Calculated properties

At the r²SCAN level, Sc3Pt2In3 (space group P-62m, No. 189) shows a formation energy of -1.0 eV per atom.